DFT results

According to r2SCAN+rVV10, CsRhIrSb<sub>2</sub> in #119 has a zz component of the Ir electric-field-gradient tensor in its principal axis system of 10.7 ×10²¹ V/m², an asymmetry parameter η of the Ir EFG tensor of 0.00, an absolute value of eQV_zz/h at the iridium nucleus of 211 MHz and a frequency of the uppermost Ir NQR line of 105 MHz.
According to r2SCAN meta-GGA, La<sub>2</sub>Ir<sub>3</sub>PtSn<sub>4</sub> in #115 has a zz component of the Pt electric-field-gradient tensor in its principal axis system of 4.37 ×10²¹ V/m² and an asymmetry parameter η of the Pt EFG tensor of 0.00.
According to r2SCAN meta-GGA, Y<sub>2</sub>PtGe<sub>6</sub> in #64 has a zz component of the Pt electric-field-gradient tensor in its principal axis system of -10.4 ×10²¹ V/m² and an asymmetry parameter η of the Pt EFG tensor of 0.16.
According to r2SCAN meta-GGA, ZrIrGe<sub>2</sub> in #71 has a zz component of the Ir electric-field-gradient tensor in its principal axis system of 5.18 ×10²¹ V/m², an asymmetry parameter η of the Ir EFG tensor of 0.85, an absolute value of eQV_zz/h at the iridium nucleus of 102 MHz and a frequency of the uppermost Ir NQR line of 57.0 MHz.
According to r2SCAN meta-GGA, Ba<sub>3</sub>Pt<sub>2</sub>Ag<sub>4</sub> in #12 has a zz component of the Pt electric-field-gradient tensor in its principal axis system of 19.0 ×10²¹ V/m² and an asymmetry parameter η of the Pt EFG tensor of 0.13.
According to r2SCAN meta-GGA, Ca<sub>5</sub>PtAg<sub>2</sub> in #55 has a zz component of the Pt electric-field-gradient tensor in its principal axis system of -19.5 ×10²¹ V/m² and an asymmetry parameter η of the Pt EFG tensor of 0.14.
At the r2SCAN+rVV10 level, AuS<sub>3</sub>Br in #1 shows a zz component of the Au electric-field-gradient tensor in its principal axis system of -41.9 ×10²¹ V/m², an asymmetry parameter η of the Au EFG tensor of 0.21, an absolute value of eQV_zz/h at the gold nucleus of 554 MHz and a frequency of the uppermost Au NQR line of 279 MHz.
According to r2SCAN meta-GGA, Sc<sub>2</sub>RhAu in #123 has a zz component of the Au electric-field-gradient tensor in its principal axis system of 1.32 ×10²¹ V/m², an asymmetry parameter η of the Au EFG tensor of 0.00, an absolute value of eQV_zz/h at the gold nucleus of 17.5 MHz and a frequency of the uppermost Au NQR line of 8.76 MHz.
According to r2SCAN meta-GGA, Sr<sub>2</sub>Pt<sub>3</sub>AuSb<sub>4</sub> in #115 has a zz component of the Au electric-field-gradient tensor in its principal axis system of -8.30 ×10²¹ V/m² and an asymmetry parameter η of the Au EFG tensor of 0.00.
According to r2SCAN meta-GGA, Ba9In4H in I4/m has a zz component of the In electric-field-gradient tensor in its principal axis system of 5.31 ×10²¹ V/m², an asymmetry parameter η of the In EFG tensor of 0.56, an absolute value of eQV_zz/h at the indium nucleus of 99.1 MHz, a frequency of the uppermost In NQR line of 16.1 MHz and a zz component of the H electric-field-gradient tensor in its principal axis system of 0.01 ×10²¹ V/m².
According to r2SCAN meta-GGA, Sr<sub>2</sub>PtCuIn<sub>4</sub> in #38 has a zz component of the Pt electric-field-gradient tensor in its principal axis system of 11.3 ×10²¹ V/m² and an asymmetry parameter η of the Pt EFG tensor of 0.72.
At the r2SCAN meta-GGA level, YRhPt2 in P4/mmm shows a zz component of the Pt electric-field-gradient tensor in its principal axis system of -11.6 ×10²¹ V/m² and an asymmetry parameter η of the Pt EFG tensor of 0.21.
According to r2SCAN+rVV10, Tl<sub>2</sub>IrBr<sub>2</sub>Cl<sub>4</sub> in #12 has a zz component of the Ir electric-field-gradient tensor in its principal axis system of 2.18 ×10²¹ V/m², an asymmetry parameter η of the Ir EFG tensor of 0.67, an absolute value of eQV_zz/h at the iridium nucleus of 43.1 MHz and a frequency of the uppermost Ir NQR line of 23.1 MHz.
According to r2SCAN meta-GGA, Y4AuSe3 in Cmmm has a zz component of the Au electric-field-gradient tensor in its principal axis system of 28.3 ×10²¹ V/m², an asymmetry parameter η of the Au EFG tensor of 0.42, an absolute value of eQV_zz/h at the gold nucleus of 374 MHz and a frequency of the uppermost Au NQR line of 193 MHz.
According to r2SCAN meta-GGA, ScPd<sub>3</sub>Au<sub>2</sub> in #65 has a zz component of the Au electric-field-gradient tensor in its principal axis system of -11.6 ×10²¹ V/m² and an asymmetry parameter η of the Au EFG tensor of 0.40.
At the r2SCAN meta-GGA level, K3Ba3IrO8 in R-3m shows a zz component of the Ir electric-field-gradient tensor in its principal axis system of 1.90 ×10²¹ V/m², an asymmetry parameter η of the Ir EFG tensor of 0.00, an absolute value of eQV_zz/h at the iridium nucleus of 37.5 MHz and a frequency of the uppermost Ir NQR line of 18.8 MHz.
According to r2SCAN meta-GGA, Ti<sub>10</sub>PtSb<sub>5</sub> in #97 has a zz component of the Pt electric-field-gradient tensor in its principal axis system of 15.3 ×10²¹ V/m² and an asymmetry parameter η of the Pt EFG tensor of 0.00.
According to r2SCAN+rVV10, TlAg<sub>2</sub>AuBr<sub>8</sub> in #2 has a zz component of the Au electric-field-gradient tensor in its principal axis system of -5.24 ×10²¹ V/m² and an asymmetry parameter η of the Au EFG tensor of 0.41.
According to r2SCAN meta-GGA, Ba<sub>5</sub>CaGa<sub>4</sub> in #12 has a zz component of the Ca electric-field-gradient tensor in its principal axis system of 6.06 ×10²¹ V/m², an asymmetry parameter η of the Ca EFG tensor of 0.42, an absolute value of eQV_zz/h at the calcium nucleus of 5.97 MHz and a frequency of the uppermost Ca NQR line of 1.26 MHz.
At the r2SCAN meta-GGA level, Y2Pt4Ga5 in Fmmm shows a zz component of the Pt electric-field-gradient tensor in its principal axis system of -8.37 ×10²¹ V/m² and an asymmetry parameter η of the Pt EFG tensor of 0.17.
At the r2SCAN meta-GGA level, Pt2AuZn2 in P4/mbm shows a zz component of the Pt electric-field-gradient tensor in its principal axis system of -10.6 ×10²¹ V/m², an asymmetry parameter η of the Pt EFG tensor of 0.90, a zz component of the Au electric-field-gradient tensor in its principal axis system of 7.50 ×10²¹ V/m², an asymmetry parameter η of the Au EFG tensor of 0.00, an absolute value of eQV_zz/h at the gold nucleus of 99.2 MHz and a frequency of the uppermost Au NQR line of 49.6 MHz.
According to r2SCAN meta-GGA, La<sub>2</sub>IrSi<sub>2</sub> in #12 has a zz component of the Ir electric-field-gradient tensor in its principal axis system of 43.8 ×10²¹ V/m², an asymmetry parameter η of the Ir EFG tensor of 0.06, an absolute value of eQV_zz/h at the iridium nucleus of 863 MHz and a frequency of the uppermost Ir NQR line of 432 MHz.
At the r2SCAN meta-GGA level, Zr3Ni2PtAl3 in P-62m shows a zz component of the Pt electric-field-gradient tensor in its principal axis system of -10.6 ×10²¹ V/m² and an asymmetry parameter η of the Pt EFG tensor of 0.00.
At the r2SCAN+rVV10 level, La8Ir3PdTe4 in R-3m shows a zz component of the Ir electric-field-gradient tensor in its principal axis system of -8.46 ×10²¹ V/m², an asymmetry parameter η of the Ir EFG tensor of 0.27, an absolute value of eQV_zz/h at the iridium nucleus of 167 MHz and a frequency of the uppermost Ir NQR line of 84.5 MHz.
At the r2SCAN meta-GGA level, Y<sub>2</sub>PdAu in #38 shows a zz component of the Au electric-field-gradient tensor in its principal axis system of -18.9 ×10²¹ V/m² and an asymmetry parameter η of the Au EFG tensor of 0.59.
At the r2SCAN meta-GGA level, NbPdAuZn in #99 shows a zz component of the Nb electric-field-gradient tensor in its principal axis system of -0.83 ×10²¹ V/m², an absolute value of eQV_zz/h at the niobium nucleus of 6.41 MHz and a frequency of the uppermost Nb NQR line of 1.07 MHz.
At the r2SCAN meta-GGA level, Cs<sub>2</sub>NaAu<sub>3</sub>(CN)<sub>6</sub> in #194 shows a zz component of the Au electric-field-gradient tensor in its principal axis system of -90.5 ×10²¹ V/m², an asymmetry parameter η of the Au EFG tensor of 0.09, an absolute value of eQV_zz/h at the gold nucleus of 1198 MHz and a frequency of the uppermost Au NQR line of 600 MHz.
According to r2SCAN meta-GGA, SrIrPdAl5 in Imm2 has a zz component of the Ir electric-field-gradient tensor in its principal axis system of -2.71 ×10²¹ V/m² and an asymmetry parameter η of the Ir EFG tensor of 0.80.
At the r2SCAN meta-GGA level, Pd<sub>3</sub>Pt in #139 shows a zz component of the Pt electric-field-gradient tensor in its principal axis system of 0.70 ×10²¹ V/m² and an asymmetry parameter η of the Pt EFG tensor of 0.00.
At the r2SCAN meta-GGA level, Fe<sub>3</sub>Pt in #139 shows a zz component of the Pt electric-field-gradient tensor in its principal axis system of 2.42 ×10²¹ V/m² and an asymmetry parameter η of the Pt EFG tensor of 0.00.
According to r2SCAN meta-GGA, Y4IrAl in F-43m has a zz component of the Ir electric-field-gradient tensor in its principal axis system of 28.0 ×10²¹ V/m², an asymmetry parameter η of the Ir EFG tensor of 0.00, an absolute value of eQV_zz/h at the iridium nucleus of 552 MHz and a frequency of the uppermost Ir NQR line of 276 MHz.
According to r2SCAN meta-GGA, BaPdAu in P-6m2 has a zz component of the Au electric-field-gradient tensor in its principal axis system of 29.7 ×10²¹ V/m², an asymmetry parameter η of the Au EFG tensor of 0.00, an absolute value of eQV_zz/h at the gold nucleus of 393 MHz and a frequency of the uppermost Au NQR line of 196 MHz.